According to r2SCAN with HSE06 band edges, antisite Li on the Na sublattice in Na₂Li(NH₂)₃ (P4₂/m) (site 2a at 0 0 0, in equilibrium with the phases into which the crystal would decompose) (remark: further charges may be stable) has a formation energy with Fermi level in mid gap of 0.38 eV.
At the r2SCAN with HSE06 band edges level, a Sc dopant on a Be site in BeCN₂ (I4̄m2) (in equilibrium with the phases into which the crystal would decompose) shows a formation energy with Fermi level in mid gap of 2.57 eV.